Simulation summary

diamond cubic silicon, C_Si-Ga_Si pair, charge -1, C3v symmetry
functional: HSE06 at r2SCAN's lattice
mean bond length d_C–Si from the defect C to its 3 nearest Si atoms (64-atom host supercell, 1×1×1 k-mesh): 1.975 Å

quartz (silicon dioxide) in P3_221, C_O-Na_i pair, charge -1, C1 symmetry
functional: RPBE at r2SCAN's lattice
average C–Si bond length over 3 bonds to the defect C: 1.754 Å